First-principles data

Crystal	Symmetry	Case	Functional	Remark	Result
GaAs	F4̄3m, cubic	As-site Bi at the (111) ISF, in the q = 0 charge state	r²SCAN (VASP)	not checked against measurements; no larger than its uncertainty	change in the fault energy per 1% of sites (of the As sites, estimated for a dilute random solution) -0.1 mJ/m²
methylated silica glass (SiCOH) with equal numbers of methyl groups and Si atoms (simulation cell Si₂₂C₂₂O₃₃H₆₆)	-	reaction Si-O + HCl → Si-Cl + H-O of one molecule with one Si-O bond, search over bonds of this kind, lowest result	rev-vdW-DF2 on r²SCAN+rVV10 geometries	the same calculation in r2SCAN+rVV10 missed its lab check on reaction energies; the glass is a bond-switching model	reaction energy ΔE referenced to the isolated molecule and the bare glass, negative if favorable -0.32 eV
amorphous SiC:H dielectric whose H atomic fraction is 42% (represented by Si₄₀C₄₄H₆₀)	-	reaction Si-C + H2 → Si-H + H-C of one molecule with one Si-C bond, at one 2.1 Å bond picked for a low product, with the attacked Si bonded to 4 C, and the leaving C to 4 Si at angles of 98°, 109° and 128° to the bond	PBE0-D3(BJ) on r²SCAN+rVV10 geometries	the glass is a bond-switching model	computed Eg (Γ point, unreacted cell without the molecule) 4.32 eV; computed supercell band gap at Γ with the unreacted molecule nearby 4.34 eV; computed HOMO–LUMO gap of the transition-state cell at Γ 3.67 eV; computed band gap Eg of the simulation cell (Γ point, product) 4.35 eV
α-quartz SiO2(0001) with 9.7 geminal silanols per nm²	-	etch step (*O)2SiF(OH) + HF(g) + NH3(g) → (*O)2SiF2 + H2O(g) + NH3(g) (HF replacing OH, with NH3 as the proton's relay), 1.44 nm² cell	transition-state theory on r²SCAN+rVV10	this method missed its lab check on barriers; a higher saddle may lie on the way; a lower adsorbed state, with the proton already passed, may exist; a proton is already shared or passed in the adsorbed state; the products lie above the transition state; the saddle covers only a later part of the step; the saddle may be that of another motion	base-10 logarithm of the first-order rate constant in s⁻¹ for reaction of the adsorbed reactant at 25 °C 2.6; base-10 logarithm of the first-order rate constant in s⁻¹ for reaction of the adsorbed reactant at 250 °C 7.6; base-10 logarithm of the first-order rate constant in s⁻¹ for reaction of the adsorbed reactant at 600 °C 10.4
tetragonal HfO₂ (P42/nmc) with Zr on 75% of cation sites in a layer-by-layer filling of adjacent cation planes normal to the polar phase's b axis	-	Zr₂₄Hf₈O₆₄ periodic cell, no epitaxial constraint, relaxed lattice	r²SCAN+rVV10	-	mean Born charge of zirconium 5.42 e; mean Born charge of hafnium 5.36 e; mean Born charge of oxygen -2.70 e
isolated neutral V–Nb diatomic system	-	lowest-energy state found, classical scattering from the repulsive branch, Nb incident on V at rest, as a function of laboratory energy	scalar-relativistic r²SCAN	not checked against measurements	nuclear stopping cross section at 282 eV 463 eV Å²; nuclear stopping cross section at 847 eV 910 eV Å²; nuclear stopping cross section at 2824 eV 1710 eV Å²; nuclear stopping cross section at 8471 eV 2600 eV Å²
SiMe2(NMe2)2 adsorbed on bare monoclinic HfO2(-111)	-	adsorbed without dissociation, 0.76/nm²	HSE06-D3//r²SCAN+rVV10	not checked against measurements; at best metastable, as a reacted form is lower in r2SCAN+rVV10	adsorbate binding energy Eb (more negative = stronger binding) -1.91 eV
NiSi	Pnma, orthorhombic	Co diffusion via vacancies, Ni sublattice, paired with V_Ni, lattice parameters b < a < c	PBEsol on r²SCAN geometries	the same calculation in r2SCAN missed its lab check	extrinsic diffusion activation energy (fixed vacancy concentration) 2.57 eV
amorphous 2:1:3 indium-gallium-zinc oxide	-	12 Ga atoms, defect-free, melt-quenched sample 1	DFT (r2SCAN)	not checked against measurements; a learned potential made the glass	average initial-state Ga 1s binding energy shift of the 6 atoms coordinated by 4 O, relative to the average over all Ga atoms -0.03 eV; average initial-state Ga 1s binding energy shift of the 6 atoms coordinated by 5 O, relative to the average over all Ga atoms 0.03 eV
wurtzite AlN	-	Mg atom occupying an Al lattice site, charge state -1, free-carrier scattering neglected, defect concentration 1 × 10²⁰ cm⁻³, directionally averaged	HSE06 (partly with r²SCAN force constants) + T-matrix and Boltzmann transport	the same calculation in r2SCAN missed its lab check on dopants that give free carriers; the defect's scattering is probably a little low	relative reduction in κph (300 K) 19 %; extra thermal resistivity at room temperature 0.70 m K/kW
amorphous Si₃N₄ with 4.3×10¹⁴ cm⁻² NH₂ and 4.3×10¹⁴ cm⁻² NH	-	tricarbonyl(trimethylenemethane)ruthenium adsorbed on a full inhibitor layer of acetic acid (bound by AcOH + NH2* → C2H3O2* + NH3; 4.3 per nm²), less one molecule per cell,, A = 1.16 nm², P = 10 Pa	transition-state theory on ωB97M-V//r²SCAN+rVV10	not checked against measurements; one patch of a glass that a learned potential made; the slab has a lower form; with estimated vibrations	log10(θ) at adsorption-desorption equilibrium for the intact molecule, 250 °C, reactions ignored -7.5
reaction CoCp(CO)2* → Co(CO)2* + (Cp)* on Si-terminated CoSi2(111)	-	-	rev-vdW-DF2	DFT didn't follow the whole path	Co-C separation at the saddle point for the dissociating bond 2.05 Å; magnitude of the imaginary frequency at the transition state in the rigid-slab approximation 73 cm^-1; net Bader charge of the adsorbate at the transition state -0.75 e; ZPE difference between transition state and initial state -0.10 eV
aqueous cleavage of the Si-O bond of Si(CH3)3-OSiH3 (a cluster model of a low-k organosilicate) by water (helped by F⁻)	-	reactants plus 3 explicit H2O, etchant conc. 1 M, direct non-adduct route	PBE0-D3(BJ)/SMD//B3LYP-D4	this method missed its lab check; the change with temperature is unreliable	log10 of the per-bond transition state theory rate in s⁻¹ at 80 °C in 1 M etchant -6.1
amorphous InGaZnO4	-	O atom (bonded to 2 In, 1 Ga and 1 Zn; 3.82 Å from the defect) at an O vacancy (charge 0; the missing O was bonded to 2 In, 1 Ga and 1 Zn; nearest metals In at 2.1 Å, Zn at 2.2 Å, In at 2.3 Å, Ga at 2.4 Å and Zn at 3.3 Å)	HSE06 on r²SCAN geometries	such values missed their lab check; a learned potential made the glass	¹⁷O quadrupolar coupling constant C_Q 1.66 MHz
clean Co(0001)	-	inhibitor layer of acetic acid (bound by AcOH → C2H3O2* + ½ H2), A = 1.47 nm² per cell	rev-vdW-DF2//r²SCAN+rVV10	r2SCAN+rVV10 missed its lab check on layers' densities and losses	reaction energy per newly adsorbed molecule as the surface density rises from 0 to 0.7 molecules/nm² -0.88 eV; reaction energy per newly adsorbed molecule as the surface density rises from 0.7 to 1.4 molecules/nm² -0.94 eV; reaction energy per newly adsorbed molecule as the surface density rises from 1.4 to 2 molecules/nm² -1.02 eV; reaction energy per newly adsorbed molecule as the surface density rises from 2 to 2.7 molecules/nm² -0.95 eV; reaction energy per newly adsorbed molecule as the surface density rises from 2.7 to 4.1 molecules/nm² -0.95 eV; reaction energy per newly adsorbed molecule as the surface density rises from 4.1 to 4.8 molecules/nm² -1.11 eV
zincblende SiC	-	O atom occupying a C lattice site, q = +1, 1 unpaired spin	DFT (r2SCAN)	-	distance of the oxygen atom from its nominal lattice position 0.00 Å